Computed values

Calculations on Li₁₁CoGa₄ (P4̄3m) with r2SCAN yield a density of 2.83 g/cm³, an energy above competing phases of 26 meV/atom, a cohesive energy of 2.31 eV/atom and a states at Fermi level of 0.28 per eV per atom.
Calculations on BaB₅O₇N (P2₁) with r2SCANh yield a computed least direct gap of 8.38 eV, a density of 4.52 g/cm³ and an energy above competing phases of 31 meV/atom.
Calculations on LaTa2NbN6 (P212121) with r2SCAN yield an energy of formation of -1.34 eV/atom.
With r2SCAN, we obtain for LuVRu₄Sn₂ (P4/mmm) a shear modulus of 110 GPa and a Young's modulus of 280 GPa.
With r2SCAN+U, we obtain for NaCa₆Ni₃O₁₂ (C2) a largest atomic moment of 1.07 μB and a magnetisation of 0.05 T.
Calculations on KMn₃Fe₂O₈(OH)₃ (Cmc2₁) with r2SCAN+U yield a largest atomic moment of 3.98 μB, a magnetisation of 0.00 T and a lead of parallel spins over the best other order of -38 meV per magnetic atom.
Calculations on ScZr₂NbFe₈ (P4̄m2) with r2SCAN+rVV10 yield an energy of formation of -0.15 eV/atom.
With r2SCAN, we obtain for Zn₃GeO₅ (R3̄m) an energy of formation of -1.68 eV/atom.